First-principles data

1. AlSc3O in Cmmm: r2SCAN ⟨q_Bader⟩(Sc) 1.22 e, ⟨q_Bader⟩(Al) -2.06 e, ⟨q_Bader⟩(O) -1.59 e
2. Pd7MgTe2 in I4/mmm: r2SCAN ⟨q_Bader⟩(Mg) 1.61 e, ⟨q_Bader⟩(Pd) -0.31 e, ⟨q_Bader⟩(Te) 0.28 e